Calculated properties

## K2TlInO4 [#10], neutral thallium-site vacancy, 32-atom supercell, referenced to the pure elements
DFT-PBEsol results
formation energy: 6.3 eV

## MgV2O6 [#12]
DD-RSH-CAM results
theoretical bandgap: 5.7 eV